Calculated properties

vacancy-compensated Mg-doped Pca2₁ ZrO2, Mg on 3.12% of cation sites and vacancies on 1.56% of O sites, (111) film, equibiaxial strain +1%, one SQS realization, cell contents Zr31MgO63 by DFT-LDA (remark: not checked against measurements) → cell parameter a 5.227 Å, b-axis lattice parameter 5.039 Å, cell length c 5.053 Å
polar orthorhombic (space group No. 29) Hf0.5Zr0.5O2 co-substituted with La (12.5% of cation sites) and Ti (6.25% of cation sites) plus compensating O-site vacancies (3.12% of O sites), zero external stress, random alloy modelled by one Hf13Zr13La4Ti2O62 SQS by GGA-PBEsol (remark: not checked against measurements) → cell parameter a 5.262 Å, b-axis lattice parameter 5.122 Å, cell length c 5.137 Å
wurtzite AlN with Be on 8.33% of the cation sites and O on 8.33% of the anion sites, stress-free, one quasi-random Al44Be4N44O4 cell by r²SCAN+rVV10 (remark: not checked against measurements) → cell parameter a 3.090 Å, cell length c 4.928 Å
BaZrO3 (perovskite), (001) film at +1% biaxial strain, space group Fmmm, pseudocubic axes a ≤ b by r²SCAN+rVV10 (remark: not checked against measurements; its symmetry isn't settled) → lattice parameter along the a axis 4.236 Å, unit cell parameter b 4.236 Å, unit-cell dimension c 4.171 Å, unit-cell volume per formula unit (V/Z) 74.84 Å³, mean metal–anion–metal bridging angle between octahedra 176.5 °
GaN, layered hexagonal, buckling suppressed by constraint, cation-site dopants Ca (8.33%) and Hf (8.33%), zero external stress, random alloy modelled by one Ga40Ca4Hf4N48 SQS by r²SCAN+rVV10 (remark: not checked against measurements) → cell parameter a 3.400 Å, cell length c 4.665 Å
polar orthorhombic (Pca21) Hf0.5Zr0.5O2 with Gd on 3.12% of the cation sites and Ta on 3.12% of the cation sites, stress-free, one quasi-random Hf15Zr15GdTaO64 cell by r²SCAN+rVV10 (remark: not checked against measurements) → cell parameter a 5.257 Å, b-axis lattice parameter 5.047 Å, cell length c 5.071 Å
TiO2/ZrO2 superlattice (anatase structure, (100) orientation), 1 and 1 cation planes in turn, stress-free, space group P21/m, the ideal anatase cell's axes by DFT-LDA (remark: not checked against measurements) → lattice parameter along the a axis 3.873 Å, unit cell parameter b 3.809 Å, unit-cell dimension c 10.064 Å, unit-cell volume per formula unit (V/Z) 37.06 Å³, max(abs(α − 90°), abs(β − 90°), abs(γ − 90°)) 3.3 °
Ge-doped rocksalt GaN with Ge on 18.8% of cation sites and charge-compensating cation vacancies on 6.25%, zero external stress, random alloy modelled by one Ga36Ge9N48 SQS by GGA-PBEsol (remark: not checked against measurements) → cell parameter a 4.214 Å